Simulation summary

[PBEsol] NbW2Mo2 (Fmm2), +0.75% equibiaxial strain in (001): longest distance from W to its first shell of neighbours = 3.212 Å, strain normal to the (001) plane = -0.677 %
[PBEsol] WSn3O8 (Pmmm), +0.5% biaxial strain in the (100) plane: longest distance from W to its first shell of neighbours = 2.061 Å, strain normal to the (100) plane = -0.407 %
[PBE] WMoO6 (Pmm2), +3% uniaxial strain along [100]: longest distance from W to its first shell of neighbours = 1.955 Å, mean transverse strain = -0.684 %
[PBE+D3(BJ)] Nb2WMoSe8 (Imm2), +2% equibiaxial strain in (010): longest distance from W to its first shell of neighbours = 2.561 Å, strain normal to the (010) plane = -0.765 %
[PBEsol] WTiSi2 (Imm2), uniaxial strain ε = +1% along [001]: longest distance from W to its first shell of neighbours = 3.080 Å, mean transverse strain = -0.263 %
[PBEsol] WNb6 (Fmmm), uniaxial strain ε = +2.4% along [100]: longest distance from W to its first shell of neighbours = 2.790 Å, mean transverse strain = -0.737 %
[PBEsol] W2AlN3 (Immm), at 16 GPa: longest distance from W to its first shell of neighbours = 2.227 Å, change in volume = -4.109 %
[PBEsol] ordered W0.5Mo0.5 (Cmmm): longest distance from W to its first shell of neighbours = 2.725 Å
[rev-vdW-DF2] ordered W0.25Mo0.75Te2 (Imm2), uniaxial strain ε = +1.2% along [010]: longest distance from W to its first shell of neighbours = 2.737 Å, mean transverse strain = -0.082 %
[PBEsol] WSi3O8 (C2), -2% uniaxial strain along [001]: longest distance from W to its first shell of neighbours = 1.872 Å, mean transverse strain = 0.091 %
[PBEsol] TiWO5 (Pm), -2.4% uniaxial strain along [001]: longest distance from W to its first shell of neighbours = 2.115 Å, mean transverse strain = 0.395 %
[r2SCAN+D3(BJ)] WMoP2I2 (Pmc2_1): longest distance from W to its first shell of neighbours = 3.010 Å
[PBE] HfWO4 (Pc), +0.5% equibiaxial strain in (001): longest distance from W to its first shell of neighbours = 2.182 Å, strain normal to the (001) plane = -0.499 %
[PBEsol] ordered W0.25Mo0.75N (P2/m), uniaxial strain ε = -1% along [010]: longest distance from W to its first shell of neighbours = 2.154 Å, mean transverse strain = 0.259 %
[r2SCAN] WTi3O8 (C2/m), +2% equibiaxial strain in (001): longest distance from W to its first shell of neighbours = 2.007 Å, strain normal to the (001) plane = -2.592 %
[PBE] W2MoO9 (Cmmm), +2% equibiaxial strain in (001): longest distance from W to its first shell of neighbours = 1.951 Å, strain normal to the (001) plane = -0.232 %
[PBEsol] WMo2N3 (C2/m), +3% equibiaxial strain in (001): longest distance from W to its first shell of neighbours = 2.182 Å, strain normal to the (001) plane = -1.772 %
[PBE] WVO4 (Pmma), +1% uniaxial strain along [100]: longest distance from W to its first shell of neighbours = 1.994 Å, mean transverse strain = -0.394 %
[PBE] NbW6 (Fmmm), uniaxial strain ε = -0.5% along [001]: longest distance from W to its first shell of neighbours = 3.241 Å, mean transverse strain = 0.150 %
[PBE] W2MoSi6 (C222), +3% equibiaxial strain in (001): longest distance from W to its first shell of neighbours = 2.767 Å, strain normal to the (001) plane = -1.824 %
[PBE] TiW2Ta2 (Cm), -1.2% uniaxial strain along [001]: longest distance from W to its first shell of neighbours = 3.322 Å, mean transverse strain = 0.409 %
[PBE+D3(BJ)] NbW2MoS8 (Imm2), -3% uniaxial strain along [001]: longest distance from W to its first shell of neighbours = 2.414 Å, mean transverse strain = 0.547 %
[PBE] TaW2 (Fmmm), -2.4% equibiaxial strain in (001): longest distance from W to its first shell of neighbours = 3.246 Å, strain normal to the (001) plane = 2.333 %